First-principles data

Q: What does HSE give for a substitutional Se impurity at the N site in β-silicon nitride (#176) (3-coordinate N site, mean N–Si bond length 1.73 Å, spin-only moments 0 μB (charge +1) and 1 μB (charge 0), charge +1 in a higher-lying local minimum) (remark: one charge is never the lowest (negative U); from an extrapolated curve; such values missed their lab check)?
A: The lattice relaxation energy in charge state 0, starting from the relaxed structure of charge state +1 is 2.22 eV.

Task: estimate the r²SCAN result for substitutional Sb next to a Si vacancy in c-silicon (M<sub>tot</sub> = 1 μ_B at q = 0, M<sub>tot</sub> = 0 μ_B at q = -1, metastable state at q = 0) (remark: the spin is unsure; may be a broken-symmetry spin state; it has rearranged away from the named sites; a lower electronic state was found; such values missed their lab check).
Answer: lattice relaxation energy in charge state 0, starting from the relaxed structure of charge state -1 0.14 eV and lattice relaxation energy in charge state -1, starting from the relaxed structure of charge state 0 0.39 eV

Task: estimate the HSE result for a substitutional Si impurity at the Hf site in monoclinic hafnia (#14) (M<sub>tot</sub> = 0 μ_B at q = 0, M<sub>tot</sub> = 1 μ_B at q = -1, metastable state at q = 0) (remark: from an extrapolated curve; such values missed their lab check).
Answer: lattice relaxation energy in charge state -1, starting from the relaxed structure of charge state 0 2.21 eV

Q: What does DD-r2SCAN give for a Zn-on-Ga antisite defect next to a vacant O site in IGZO (InGaZnO<sub>4</sub>) (#10) (cation-ordered structure, O site coordinated by 2 Ga + 2 Zn (mean distance 1.99 Å), total magnetic moment 1 μB for q = 0 and 0 μB for q = -1) (remark: one charge is never the lowest (negative U); such values missed their lab check)?
A: The lattice relaxation energy in charge state 0, starting from the relaxed structure of charge state -1 is 1.29 eV, the S (q = 0, from the q = -1 geometry) is 60, the effective vibrational energy ħΩ of the charge 0 state along the 0/-1 configuration coordinate is 18 meV, the lattice relaxation energy in charge state -1, starting from the relaxed structure of charge state 0 is 0.97 eV, the S (q = -1, from the q = 0 geometry) is 38 and the effective vibrational energy ħΩ of the charge -1 state along the 0/-1 configuration coordinate is 21 meV.